Computed values

cubic Zr₂ReTc [Fm3̄m, No. 225] by r2SCAN+rVV10 → net magnetic moment μ 0.00 Bohr magnetons per atom
CrB [Cmcm], (111) surface by r2SCAN meta-GGA → surface energy 2.74 J m-2
La4NiN [Cmcm], (001) surface, no spin by r2SCAN meta-GGA → surface energy 0.79 J m-2
monoclinic Cs₂ZnI₄ [P2₁/m, No. 11] by r2SCAN+rVV10 → cell volume per atom 45.1 Å³ per atom